compound  case  theory  remark  result
Rh(111)/bcc Ta(110) CSL heterointerface containing Si  one solute atom per 0.75 nm², matched at 6:5 surface cells, rotated by 19.5°, Ta strained by -0.4% and -2.4%  DFT (r2SCAN)  not checked against measurements; an idealized interface, with no sites tried inside the Ta; the host has moments that may be an artifact; the conductor would break within itself first  free-surface segregation energy from a substitutional site in bulk Rh (negative if bound) (solute on the Rh fracture surface) -0.52 eV
S at the coincidence interface of Rh(111) with N-terminated WC-type TaN(0001)  one solute atom per 1.00 nm², matched at 16:13 surface cells, rotated by 13.9°, TaN strained by 1.5% and 1.5%  DFT (r2SCAN)  not checked against measurements; an idealized interface, with no sites tried inside the TaN; the fracture surfaces are metastable; the host has moments that may be an artifact  free-surface segregation energy from a substitutional site in bulk Rh (negative if bound) (solute on the TaN fracture surface) -2.37 eV
Ag at the Σ11 (113)[1-10] symmetric tilt grain boundary in fcc Rh  one solute atom per 0.84 nm²  DFT (r2SCAN)  not checked against measurements  free-surface segregation energy from a substitutional site in bulk Rh (negative if bound) (solute left where the cleavage finds it) -1.38 eV
P segregant at the Ti-terminated Rh(111)/TiN(111) coincidence interface  one solute atom per 1.00 nm², matched at 16:13 surface cells, rotated by 13.9°, TiN strained by -0.4% and -0.4%  DFT (r2SCAN)  not checked against measurements; an idealized interface, with no sites tried inside the TiN; the conductor would break within itself first  free-surface segregation energy from a substitutional site in bulk Rh (negative if bound) (solute on the Rh fracture surface) -1.88 eV